Compound, Space group, Method, Result
CsGeON, Pca21, DFT (r2SCAN), calculated bandgap energy 3.28 eV
Y(CN2)F, Cmcm, DFT (r2SCAN), G 54.0 GPa; Young's modulus of elasticity 135 GPa; Poisson coefficient 0.25; ρ_calc 4.17 g/cm³; bulk modulus (K) 85.8 GPa; elastic anisotropy (universal index) 0.47